Computed values

Sc2Cd6SnC (R-3m) (wavelength: 532, thickness: 10) was studied in PBEsol, where its yellowness b* equals 2, its chroma C* equals 2, its share of sunlight that a flat surface absorbs equals 17 %, its transmittance of daylight through a film 10 nm thick equals 19 %, its width of the hyperbolic range of photon energy equals 0.00 eV and its contrast of the reflectance between polarisations at 532 nm equals 0 points.

Within PBEsol, Sr4Cu3Ga (P-6m2) (wavelength: 555, thickness: 10) is found to have a yellowness b* of 15, a chroma C* of 16, a share of sunlight that a flat surface absorbs of 34 %, a transmittance of daylight through a film 10 nm thick of 55 %, a width of the hyperbolic range of photon energy of 0.00 eV and a contrast of the reflectance between polarisations at 555 nm of 35 points.

LuRh3 (Pm-3m) (wavelength: 633, thickness: 10) was studied in PBEsol, where its yellowness b* equals 6, its chroma C* equals 6, its share of sunlight that a flat surface absorbs equals 27 %, its transmittance of daylight through a film 10 nm thick equals 22 %, its width of the hyperbolic range of photon energy equals 0.00 eV and its contrast of the reflectance between polarisations at 633 nm equals 0 points.

LiCaAl (Pnma) (wavelength: 350, thickness: 10) was studied in PBEsol, where its yellowness b* equals 4, its chroma C* equals 4, its share of sunlight that a flat surface absorbs equals 39 %, its transmittance of daylight through a film 10 nm thick equals 21 %, its width of the hyperbolic range of photon energy equals 0.00 eV and its contrast of the reflectance between polarisations at 350 nm equals 13 points.

Nb9Pd (R-3m) (wavelength: 633, thickness: 10) was studied in r²SCAN, where its yellowness b* equals 6, its chroma C* equals 6, its share of sunlight that a flat surface absorbs equals 29 %, its transmittance of daylight through a film 10 nm thick equals 19 %, its width of the hyperbolic range of photon energy equals 0.00 eV and its contrast of the reflectance between polarisations at 633 nm equals 8 points.

Within r²SCAN, RbNb3S6 (P-3m1) (wavelength: 555, thickness: 200) is found to have a yellowness b* of -10, a chroma C* of 10, a share of sunlight that a flat surface absorbs of 72 %, a transmittance of daylight through a film 200 nm thick of 11 %, a width of the hyperbolic range of photon energy of 0.69 eV and a contrast of the reflectance between polarisations at 555 nm of 7 points.

SrGa7P (I4mm) (wavelength: 532, thickness: 10) was studied in PBEsol, where its yellowness b* equals 0.00, its chroma C* equals 1, its share of sunlight that a flat surface absorbs equals 22 %, its transmittance of daylight through a film 10 nm thick equals 10 %, its width of the hyperbolic range of photon energy equals 0.00 eV and its contrast of the reflectance between polarisations at 532 nm equals 2 points.

Sc5Mo4Ru6 (I4/mmm) (wavelength: 633, thickness: 10) was studied in PBEsol, where its yellowness b* equals 3, its chroma C* equals 3, its share of sunlight that a flat surface absorbs equals 36 %, its transmittance of daylight through a film 10 nm thick equals 18 %, its width of the hyperbolic range of photon energy equals 0.00 eV and its contrast of the reflectance between polarisations at 633 nm equals 1 points.

RbZr3C2O2 (P3m1) (wavelength: 633, thickness: 10) was studied in PBEsol, where its yellowness b* equals 2, its chroma C* equals 16, its share of sunlight that a flat surface absorbs equals 60 %, its transmittance of daylight through a film 10 nm thick equals 60 %, its width of the hyperbolic range of photon energy equals 0.91 eV and its contrast of the reflectance between polarisations at 633 nm equals 12 points.

Within PBEsol, CaMg4Pd (Cmcm) (wavelength: 532, thickness: 10) is found to have a yellowness b* of 2, a chroma C* of 2, a share of sunlight that a flat surface absorbs of 19 %, a transmittance of daylight through a film 10 nm thick of 35 %, a width of the hyperbolic range of photon energy of 0.00 eV and a contrast of the reflectance between polarisations at 532 nm of 5 points.

Mg8Mo5Pd7 (P4/mmm) (wavelength: 633, thickness: 10) was studied in PBEsol, where its yellowness b* equals 8, its chroma C* equals 8, its share of sunlight that a flat surface absorbs equals 32 %, its transmittance of daylight through a film 10 nm thick equals 27 %, its width of the hyperbolic range of photon energy equals 0.00 eV and its contrast of the reflectance between polarisations at 633 nm equals 11 points.

Within r²SCAN, BaPdP (P-6m2) (wavelength: 633, thickness: 10) is found to have a yellowness b* of 12, a chroma C* of 13, a share of sunlight that a flat surface absorbs of 49 %, a transmittance of daylight through a film 10 nm thick of 44 %, a width of the hyperbolic range of photon energy of 0.50 eV and a contrast of the reflectance between polarisations at 633 nm of 12 points.